Computed values

An O atom (bonded to 3 Ga; to 3 Ga and 1 Zn without the defect; 3.69 Å from the defect) at interstitial H (charge -1; as H on metal; nearest metals Ga at 1.9 Å, In at 1.9 Å, Ga at 3.0 Å, Ga at 3.2 Å and Ga at 3.3 Å) in amorphous In-Ga-Zn oxide (In:Ga:Zn = 2:3:1) was studied in r²SCAN (remark: not checked against measurements; a learned potential made the glass; usually not the lowest form at this charge; without the cell's charged background, about 0.2 eV higher per unit of positive charge; with the core hole its sign may differ), where its initial-state O 1s binding-energy shift (relative to its element's mean in the defect-free film) equals 0.27 eV and its initial-state O 1s binding-energy shift (relative to the same atom without the defect) equals -0.05 eV.

An O atom (neighbours Ga at 1.81 Å (which has 4 O), Ga at 1.85 Å (4 O), Ga at 2.01 Å (4 O); 2.46 Å from the defect) at an O vacancy with one H 2.1 Å away (charge -1; as H on metal; the missing O was bonded to 3 Ga; the metals nearest to the vacant site are Ga at 1.4 Å, Ga at 1.6 Å, Ga at 2.2 Å, Ga at 3.2 Å and Ga at 3.6 Å) in amorphous Ga2O3 was studied in r²SCAN (remark: not checked against measurements; a learned potential made the glass; metals trap two of the electrons; without the cell's charged background, about 0.2 eV higher per unit of positive charge; with the core hole its sign may differ), where its initial-state O 1s binding-energy shift (relative to its element's mean in the defect-free film) equals -0.45 eV and its initial-state O 1s binding-energy shift (relative to the same atom without the defect) equals -0.72 eV.

Within r²SCAN, an O atom (bonded to 3 In; 1.79 Å from the defect) at interstitial H (charge +1; as a hydroxyl; nearest metals In at 2.4 Å, In at 2.6 Å, In at 2.7 Å, In at 2.8 Å and In at 3.1 Å) in amorphous oxide with a metal composition of In:Ga:Zn = 10:1:1 (remark: not checked against measurements; a learned potential made the glass; without the cell's charged background, about 0.2 eV higher per unit of positive charge; with the core hole its sign may differ) is found to have an initial-state O 1s binding-energy shift (relative to its element's mean in the defect-free film) of -0.23 eV and an initial-state O 1s binding-energy shift (relative to the same atom without the defect) of 0.17 eV.

An O atom (bonded to 3 In; 2.91 Å from the defect) at an O vacancy with one H 4.4 Å away (charge -1; as H on metal; the missing O was bonded to 2 In and 2 Zn; the metals nearest to the vacant site are In at 1.8 Å, In at 2.0 Å, Zn at 2.2 Å, Zn at 3.2 Å and In at 3.5 Å) in amorphous ternary oxide containing indium and zinc in a mole ratio of 2 to 1 was studied in r²SCAN (remark: not checked against measurements; a learned potential made the glass; the structure isn't a minimum in HSE06; it may ionize in a larger cell; metals trap two of the electrons, and in HSE06 such forms are almost never as stable as charge +1; without the cell's charged background, about 0.2 eV higher per unit of positive charge; with the core hole its sign may differ), where its initial-state O 1s binding-energy shift (relative to its element's mean in the defect-free film) equals -0.25 eV and its initial-state O 1s binding-energy shift (relative to the same atom without the defect) equals -0.01 eV.

An O atom (bonded to 3 In; 3.23 Å from the defect) at an O vacancy (charge 0; the missing O was bonded to 3 In; nearest metals In at 1.9 Å, In at 2.0 Å, In at 2.3 Å, In at 2.5 Å and In at 3.4 Å) in amorphous In2O3 was studied in r²SCAN (remark: not checked against measurements; a learned potential made the glass; it may ionize in a larger cell; includes a lasting rearrangement of the glass; with the core hole its sign may differ), where its initial-state O 1s binding-energy shift (relative to its element's mean in the defect-free film) equals -0.12 eV and its initial-state O 1s binding-energy shift (relative to the same atom without the defect) equals 0.25 eV.

An O atom (bonded to 4 In; 3.58 Å from the defect) at an O vacancy (charge +2; the missing O was bonded to 3 In; nearest metals In at 1.9 Å, In at 2.0 Å, In at 2.2 Å, In at 3.7 Å and In at 3.9 Å) in amorphous ternary oxide containing indium and zinc in a mole ratio of 5 to 1 was studied in r²SCAN (remark: not checked against measurements; a learned potential made the glass; without the cell's charged background, about 0.2 eV higher per unit of positive charge; with the core hole its sign may differ), where its initial-state O 1s binding-energy shift (relative to its element's mean in the defect-free film) equals -0.23 eV and its initial-state O 1s binding-energy shift (relative to the same atom without the defect) equals -0.25 eV.

An O atom (bonded to 2 In and 2 Ga; 3.71 Å from the defect) at an O vacancy holding one H (charge +1; as H on metal; the missing O was bonded to 1 In, 1 Ga and 1 Zn; nearest metals Ga at 1.7 Å, In at 2.0 Å, Zn at 3.2 Å, Ga at 3.2 Å and In at 3.7 Å) in amorphous oxide with a metal composition of In:Ga:Zn = 3:2:1 was studied in r²SCAN (remark: not checked against measurements; a learned potential made the glass; includes a lasting rearrangement of the glass; without the cell's charged background, about 0.2 eV higher per unit of positive charge; with the core hole its sign may differ), where its initial-state O 1s binding-energy shift (relative to its element's mean in the defect-free film) equals 0.52 eV and its initial-state O 1s binding-energy shift (relative to the same atom without the defect) equals 0.04 eV.

Within r²SCAN, an O atom (bonded to 2 In, 1 Ga and 1 Zn; 3.18 Å from the defect) at an O vacancy (charge 0; the missing O was bonded to 2 In and 1 Zn; nearest metals In at 1.7 Å, In at 1.9 Å, Zn at 2.0 Å, Zn at 2.9 Å and Ga at 3.6 Å) in amorphous oxide with a metal composition of In:Ga:Zn = 2:1:2 (remark: not checked against measurements; a learned potential made the glass; with the core hole its sign may differ) is found to have an initial-state O 1s binding-energy shift (relative to its element's mean in the defect-free film) of -0.37 eV and an initial-state O 1s binding-energy shift (relative to the same atom without the defect) of 0.10 eV.

Within r²SCAN, an O atom (bonded to 3 Ga; 2.45 Å from the defect) at an O vacancy (charge +2; the missing O was bonded to 1 In and 3 Ga; nearest metals In at 2.0 Å, Ga at 2.3 Å, Ga at 2.3 Å, Ga at 2.6 Å and Ga at 3.4 Å) in amorphous oxide with a metal composition of In:Ga:Zn = 1:2:1 (remark: not checked against measurements; a learned potential made the glass; includes a lasting rearrangement of the glass; without the cell's charged background, about 0.2 eV higher per unit of positive charge; with the core hole its sign may differ) is found to have an initial-state O 1s binding-energy shift (relative to its element's mean in the defect-free film) of 0.23 eV and an initial-state O 1s binding-energy shift (relative to the same atom without the defect) of 0.33 eV.

Within r²SCAN, an O atom (bonded to 2 In and 2 Zn; 3.31 Å from the defect) at interstitial H (charge -1; as a hydroxyl; nearest metals Zn at 2.3 Å, In at 2.4 Å, Zn at 2.5 Å, Zn at 2.6 Å and In at 3.1 Å) in amorphous ternary oxide containing indium and zinc in a mole ratio of 1 to 2 (remark: not checked against measurements; a learned potential made the glass; it may ionize in a larger cell; metals trap two of the electrons, and in HSE06 such forms are almost never as stable as charge +1; includes a lasting rearrangement of the glass; without the cell's charged background, about 0.2 eV higher per unit of positive charge; with the core hole its sign may differ) is found to have an initial-state O 1s binding-energy shift (relative to its element's mean in the defect-free film) of -0.25 eV and an initial-state O 1s binding-energy shift (relative to the same atom without the defect) of -0.44 eV.

Within r²SCAN, an O atom (bonded to 1 In and 2 Ga; 3.27 Å from the defect) at an O vacancy holding two H (charge 0; as two H on metals; the missing O was bonded to 3 Ga; nearest metals Ga at 1.9 Å, Ga at 2.3 Å, Ga at 2.4 Å, Ga at 2.9 Å and Ga at 3.0 Å) in amorphous ternary oxide containing indium and gallium in a mole ratio of 1 to 2 (remark: not checked against measurements; a learned potential made the glass; with the core hole its sign may differ) is found to have an initial-state O 1s binding-energy shift (relative to its element's mean in the defect-free film) of -0.77 eV and an initial-state O 1s binding-energy shift (relative to the same atom without the defect) of 0.06 eV.

An O atom (bonded to 1 In and 3 Zn; 2.76 Å from the defect) at an O vacancy (charge 0; the missing O was bonded to 1 In and 3 Zn; nearest metals Zn at 1.5 Å, Zn at 1.6 Å, Zn at 1.6 Å, In at 2.4 Å and Zn at 3.6 Å) in amorphous oxide with a metal composition of In:Ga:Zn = 1:1:4 was studied in r²SCAN (remark: not checked against measurements; a learned potential made the glass; with the core hole its sign may differ), where its initial-state O 1s binding-energy shift (relative to its element's mean in the defect-free film) equals -0.13 eV and its initial-state O 1s binding-energy shift (relative to the same atom without the defect) equals 0.15 eV.